amorphous ternary oxide containing indium and gallium in a mole ratio of 1 to 2, Ga atom (neighbours O at 1.84, 1.93, 1.93 and 1.95 Å; nearest metal Ga at 3.03 Å; 1.9 Å from the defect) at an O vacancy (charge +1; the missing O was bonded to 1 In and 2 Ga; nearest metals In at 1.9 Å, Ga at 1.9 Å, Ga at 2.3 Å, Ga at 3.1 Å and Ga at 3.7 Å) by r2SCAN (remark: not checked against measurements; a learned potential made the glass; this method's Ga and In couplings were 30 to 70% too small in two measured radicals; the isotropic part lacks core polarization; this form is never the stable one in HSE06) => a_iso for ⁶⁹Ga 881 MHz, smallest-magnitude principal value of the ⁶⁹Ga hyperfine tensor 845 MHz, intermediate-magnitude principal value of the ⁶⁹Ga hyperfine tensor 848 MHz, largest-magnitude ⁶⁹Ga A-tensor principal component 949 MHz
orthorhombic disilicon dinitride oxide (Si2N2O) in Cmc2_1, complex formed by H at an interstitial site and a substitutional B impurity at the Si site, charge -1, spin 1/2, about C1 symmetry, nucleus: H with 2 O at 2.29 to 2.49 Å and 2 N at 2.59 to 2.63 Å, part of the defect and with the most spin by HSE06 (remark: this charge is never the stable one) => ¹H Fermi contact coupling 1414 MHz, ¹H anisotropic hyperfine constant b (A∥ = a + 2b) -1.66 MHz, spin density integrated over the atom's Voronoi cell 0.855 electrons, s-projected spin magnetization within the atom's PAW sphere 0.378 electrons
α-PbO2-type (TiO2)_8 cell with Al occupying 1 and P occupying 1 of the Ti positions, fully optimized lattice, most stable atomic arrangement found by r2SCAN+rVV10 (remark: this method missed its lab check; these methods wrongly put other TiO2 phases below rutile; the α-PbO2-type cell's phonons weren't tested) => ΔE vs. rutile -16.5 meV per formula unit
Si(100)-2×1 surface with one OH and one H per dimer and all OH groups aligned on one side of the row, reaction O-H* + AlCl3 → O-AlCl2* + HCl (first ligand exchange), 1.18 nm² surface cell by rev-vdW-DF2//r2SCAN+rVV10 (remark: not checked against measurements) => ΔE_ads of the pre-reaction complex (negative when bound) -1.91 eV, energy of the separated products relative to the separated reactants -1.03 eV, energy of reaction with all products still adsorbed, relative to the isolated reactants -1.54 eV, desorption energy E_des of the gaseous product 0.51 eV
gas-phase electron-impact dissociative ionization SnF(OH) + e⁻ → F⁺ + Sn(OH) + 2e⁻ by r2SCAN-D4//ωB97X-D3(BJ) (remark: not checked against measurements) => thermodynamic energy threshold E_thr at 0 K 22.86 eV
O(2×1)/Mo(110) with threefold-hollow adsorption at θ_O = 0.5, C atom (bonded to 3 H and C) of intact adsorbed acetic acid, 0.89 nm⁻² coverage by r2SCAN on r2SCAN+rVV10 geometries => net Bader charge of the carbon atom in the ground state -0.02 e, q_Bader(C) with the core hole (hole charge included) -1.12 e, Bader electrons gained by the adsorbate upon core-hole creation (overestimates the charge transfer) 0.51
organosilica glass (SiCOH) with Si:CH3 = 3:1 (model composition Si30C10O55H30), reaction Si-O + HCl → Si-Cl + H-O of one molecule with one Si-O bond, for one 1.65 Å Si–O bond selected for low transition-state energy, attacked Si coordinated by 3 O and 1 C, leaving O by 2 Si, Si–O–Si angle 122° by transition-state theory on r2SCAN+rVV10 (remark: not checked against measurements; the glass is a bond-switching model; may be several orders of magnitude too high; rough, as the saddle's unstable mode wasn't resolved; no tunnelling or back reaction) => log10 rate coefficient (s⁻¹, molecule already at the bond, 25 °C) -9.9, log10 of the rate in s⁻¹, normalized per bond, at the equilibrium gas loading for 1 bar and 25 °C -10.4
bare Mo(110) versus amorphous Si3N4 with 4.3 NH2 and 4.3 NH per nm², initial uptake of Mo(CO)6 after the inhibitor pivalic acid (100 Pa; a full layer wherever it stays), precursor at 10 Pa by transition-state theory on r2SCAN+rVV10 (no better than guessing on published processes) (remark: this method missed its lab check on sticking probabilities; first steps on ideal surfaces, not a film's selectivity; one patch of a glass that a learned potential made; the limits are for a further step that takes 1 s or no time; the slab has a lower form; this approach missed its lab check on selectivity; uptake on Mo(110) is rough; uptake on Si3N4 is rough) => lower limit of log10 of the uptake-rate ratio Mo(110)/Si3N4 at 150 °C -3.7, upper bound on log10 of the uptake-rate ratio, Mo(110) to Si3N4, at 150 °C 9.0